[GGA-PBEsol] (001) scheelite HfGeO4 surface, 10.5 Å film: mean distance to the nearest neighbour = 1.834 Å, distance between the film's outermost nuclei = 9.647 Å, shortest distance between two atoms = 1.779 Å
[GGA-PBEsol] (010) monoclinic Cr2Nb2CN surface (No. 11), 6.1 Å film: mean distance to the nearest neighbour = 2.002 Å, distance between the film's outermost nuclei = 4.653 Å, shortest distance between two atoms = 1.884 Å
[PBE+D3(BJ)] rhombohedral ordered In0.5Ga0.5Se0.5Te0.5 (No. 160), 2D form, 1 layer: mean distance to the nearest neighbour = 2.635 Å, height between the outermost atoms = 5.241 Å, lattice constant a = 4.030 Å
[GGA-PBE] theta-Al2O3 (C2/m), (100) surface, 5.8 Å film: mean distance to the nearest neighbour = 1.799 Å, distance between the film's outermost nuclei = 3.927 Å, shortest distance between two atoms = 1.780 Å